Simulation summary

GaAlO₃ (R3m, No. 160), +0.5% biaxial strain in the (0001) plane / PBE+D3(BJ) / lattice constant a 3.034 Å / lattice constant c 19.50 Å / density 4.636 g/cm³ / mean distance to the nearest neighbour 1.864 Å / shortest distance from Ga to its first shell of neighbours 1.838 Å / longest distance from Ga to its first shell of neighbours 1.846 Å